First-principles data

Within DFT (r2SCAN), tetragonal MgTaCo2 in P4/mmm, tetragonal is found to have a D(EF) of 0.42 per eV per atom.

Within DFT (r2SCAN), Y4IrAl in F-43m is found to have a D(EF) of 0.64 per eV per atom.

monoclinic SrMg3Sn2 in C2/m, monoclinic was studied in DFT (r2SCAN), where its D(EF) equals 0.26 per eV per atom.

Within DFT (r2SCAN), Ru2In2Ga in P4/mbm is found to have a D(EF) of 0.43 per eV per atom.

monoclinic Y2PdSi2 in C2/m, monoclinic was studied in DFT (r2SCAN), where its D(EF) equals 0.39 per eV per atom.

triclinic Pd13Sb2 in P-1, triclinic was studied in DFT (r2SCAN), where its D(EF) equals 0.57 per eV per atom.

Within DFT (r2SCAN), GeV2S4 in C2/m is found to have a D(EF) of 0.14 per eV per atom.

hexagonal Ta4SnC2As in P-6m2, hexagonal was studied in DFT (r2SCAN), where its D(EF) equals 0.38 per eV per atom.